DFT results

PET-OMAD-S (machine-learned potential) run on PbGeSi₆C₆Sn₂ (space group No. 6) (remark: doubtful: the cell and its end members may not have kept one structure) finished: E_mix (ref. GeSi₃C₃Sn and PbSi₃C₃Sn, both Pm) = 7.609 meV/atom